Calculated properties

According to r2SCAN molecular dynamics, the recoil ejection of TiO from the surface of TiN(100) with each replaced N exchanged for 2 O, 8.4 per nm², starting from the bare surface (recoil of 13.89 eV along the outward normal given to the entire TiO group with the ligands it shares with neighbours, 3 Ti–O and 1 O–Ti surface bonds, Ti 0.61 Å beneath the top atom, cell area 0.71 nm², 0 K, one trajectory) has an instantaneous restoring force experienced by the TiO moiety at time 93.9 fs of 1.33 eV/Å, an instantaneous restoring force experienced by the TiO moiety at time 127.59 fs of 0.57 eV/Å and an instantaneous restoring force experienced by the TiO moiety at time 172.5 fs of 0.24 eV/Å.